First-principles data

β-Si3N4(0001) with 6.0 OH and 6.0 NH per nm², etch step (*N)2(*NH)Si(OH) + H2O(g) → (*N)2Si(OH)2···*NH2 (H2O adding across the Si-N back bond (to *NH), with a neighbouring group of the surface as the proton's relay), 1.50 nm² cell
functional: r2SCAN+rVV10
remark: the surface is metastable, as it has a lower form
change in the cell's outward dipole (at the transition state, from the surface before the step): 0.05 e Å
change in the cell's outward dipole (with the products adsorbed, from the surface before the step): 0.14 e Å

Cl-terminated Si$_{0.5}$Ge$_{0.5}$(100)-(2×1) with one Cl per dimer atom, etch step (*Ge)2SiCl2 + HCl(g) → (*Ge)SiCl3 + *GeH (HCl breaking the Si-Ge back bond; once the site has reacted with 1 Cl2), reacting Si: initial d(Si-Cl) = 2.03, 2.09 Å, d(Si-Ge) = 2.37, 2.43 Å, 2.37 Å bond broken, 1.22 nm² supercell
functional: r2SCAN+rVV10
remark: includes the strain of a crowded layer; one random arrangement of the alloy; other bonds change too
change in the cell's outward dipole (with the products adsorbed, from the surface before the step): 0.08 e Å

H-Ge(100) surface (2×1, 1 H on each dimer atom), etch step (*Ge)2(*GeH)GeH + HCl(g) → (*Ge)2GeHCl + *GeH2 (HCl breaking the Ge-Ge dimer bond), 1.28 nm² supercell
functional: r2SCAN+rVV10
change in the cell's outward dipole (at the transition state, from the surface before the step): -0.49 e Å
Hirshfeld charge of the reacting Cl atom (at the transition state): -0.29 e
Hirshfeld charge of the reacting H atom (at the transition state): -0.04 e
change in the cell's outward dipole (with the products adsorbed, from the surface before the step): -0.20 e Å

Si(110) with a monolayer of H (one on each outermost Si atom), etch step (*Si)(*SiH)SiF2 + H2O(g) → (*SiH)SiF2(OH) + *SiH (H2O breaking the Si-Si back bond; once the site has reacted with 1 HF), 1.25 nm² supercell
functional: r2SCAN+rVV10
change in the cell's outward dipole (at the transition state, from the surface before the step): 0.16 e Å
Hirshfeld charge of the reacting O atom (at the transition state): -0.12 e
Hirshfeld charge of the reacting H atom (at the transition state): 0.11 e
change in the cell's outward dipole (with the products adsorbed, from the surface before the step): -0.20 e Å

amorphous SiO2 with 4.1 OH per nm², etch step (*O)3SiF + PF3(g) → (*O)2SiF2 + *OPF2 (PF3 breaking the Si-O back bond), at the Si that starts bonded to F at 1.58, O at 1.60, O at 1.61 and O at 1.63 Å, whose 1.63 Å bond breaks, 1.45 nm² cell
functional: r2SCAN+rVV10
remark: one patch of a glass that a learned potential made; one site of one small amorphous model; the reference surface relaxed to a lower form; the surface is metastable, as it has a lower form
change in the cell's outward dipole (with the products adsorbed, from the surface before the step): -0.16 e Å